PtAgAuZn (space group P4mm, no. 99)
functional: r2SCAN meta-GGA
average Bader charge of Pt: -0.53 e
average Bader charge of Ag: 0.22 e
average Bader charge of Au: -0.35 e
average Bader charge of Zn: 0.66 e

Tl2AgBr2Cl2 (space group Pmm2, no. 25)
functional: r²SCAN+rVV10
average Bader charge of Tl: 0.73 e
average Bader charge of Ag: 0.68 e
average Bader charge of Br: -0.47 e
average Bader charge of Cl: -0.59 e

SrRhPdGe2 (space group I-4m2, no. 119)
functional: r2SCAN meta-GGA
average Bader charge of Sr: 1.41 e
average Bader charge of Rh: -0.61 e
average Bader charge of Pd: -0.56 e
average Bader charge of Ge: -0.12 e

La4Ge3Si (space group Pmm2)
functional: r2SCAN meta-GGA
average Bader charge of La: 1.23 e
average Bader charge of Ge: -1.25 e
average Bader charge of Si: -1.20 e

Sr2HfPd3Sb4 (space group P-4m2, no. 115)
functional: r2SCAN meta-GGA
average Bader charge of Sr: 1.44 e
average Bader charge of Hf: 1.45 e
average Bader charge of Pd: -0.75 e
average Bader charge of Sb: -0.52 e

AgSO4 (silver(II) sulfate) (space group Pnma, no. 62)
functional: r2SCAN meta-GGA
average Bader charge of Ag: 1.18 e
average Bader charge of S: 4.05 e
average Bader charge of O: -1.31 e

C24H34O2S2 (space group P-1, no. 2)
functional: r²SCAN+rVV10
average Bader charge of C: 0.05 e
average Bader charge of H: 0.02 e
average Bader charge of O: -1.20 e
average Bader charge of S: 0.25 e

Zn4MnS5 (space group P3m1, no. 156)
functional: r2SCAN meta-GGA
average Bader charge of Zn: 0.97 e
average Bader charge of Mn: 1.22 e
average Bader charge of S: -1.02 e

Sr5(BO3)3Br (space group C2221, no. 20)
functional: r2SCAN meta-GGA
average Bader charge of Sr: 1.63 e
average Bader charge of B: 2.39 e
average Bader charge of O: -1.62 e
average Bader charge of Br: -0.78 e

VO(SO4)·3H2O (space group P21/c)
functional: r²SCAN+U+rVV10
average Bader charge of V: 2.16 e
average Bader charge of H: 0.65 e
average Bader charge of S: 4.10 e
average Bader charge of O: -1.27 e

La3Au4Zn7 (space group C2/m, no. 12)
functional: r2SCAN meta-GGA
average Bader charge of La: 1.56 e
average Bader charge of Au: -1.21 e
average Bader charge of Zn: 0.02 e

Mg5Pd2ZnIn2 (space group P4/mbm, no. 127)
functional: r2SCAN meta-GGA
average Bader charge of Mg: 1.44 e
average Bader charge of Pd: -2.22 e
average Bader charge of Zn: -1.71 e
average Bader charge of In: -0.52 e